DFT results

PbSi3C2Ge2 [P3m1, trigonal] (with the lattice vectors of SnSi3C2Ge2) was studied in rev-vdW-DF2, where its density of states within about 0.4 eV of the Fermi energy equals 0.249 states/eV per atom.